formula  symmetry  case  theory  remark  result
(100) RuCs2O2Cl4 surface  I4/mmm, no. 139  14.5 Å thick layer  hybrid DFT (HSE06)  -  surface formation energy 0.08 J m-2
(11-20) TaHfB4 surface  P6/mmm, no. 191  7.8 Å thick layer  r2SCAN+SOC  -  calculated band gap 0.00 eV
Ti3Hf2CN4  I4mm, no. 107  O-for-N substitution (site 2 of 4), substitution level 1/20  OFR2  doubtful: it includes the strain energy of another functional's geometry  energy of substitution -1.14 eV
AuAg2  Fddd  Zn substituting for Ag (next to 8 Ag and 4 Au), 1 in 16  hybrid DFT (HSE06)  -  energy of substitution -0.31 eV
WTa3O6  R3, no. 146  Nb-for-Ta substitution (site 3 of 3), substitution level 1/12  DFT (LDA)  doubtful: the cells may differ in a second way, such as a distortion that only some of them made, so their differences needn't come from the stated change  DOS near E_F (about ±0.4 eV) 0.351 states/eV per atom
MoW4Nb2Ta  Pmmm, no. 47  neutral W antisite on the Nb site, supercell of 32 atoms  r2SCAN+SOC  -  DOS near E_F (about ±0.4 eV) 0.475 states/eV per atom
Zr8C3N4  C2/m, no. 12  neutral Zr-site vacancy (next to 3 C and 3 N), 30-site supercell, all Δμ = 0 relative to the elemental phases  DFT (r2SCAN)  -  E_form 6.39 eV
(0001) MnSr3N3 surface  P63/m, no. 176  10.4 Å thick layer  DFT (r2SCAN)  doubtful  surface formation energy 0.67 J m-2